diamond(100)-(2×1), with one H on each dimer atom, after adsorbing 3.0 HF per nm², 1.01 nm² cell; r2SCAN+rVV10 (remark: a rebuilt layer, which a real surface needn't reach; from a provisional projection); arithmetic mean of the H-F ICOHP over added H atoms bonded to 1 F -9.21 eV; ⟨ICOBI⟩(H–F), added H, CN_F = 1 0.64
H-passivated Ge(111) slab, one H per top Ge atom, with 1.6 HF per square nanometre adsorbed on it, 1.25 nm² surface cell; r2SCAN+rVV10 (remark: a rebuilt layer, which a real surface needn't reach; from a provisional projection); arithmetic mean of the H-F ICOHP over added H atoms bonded to 1 F -9.07 eV; ⟨ICOBI⟩(H–F), added H, CN_F = 1 0.64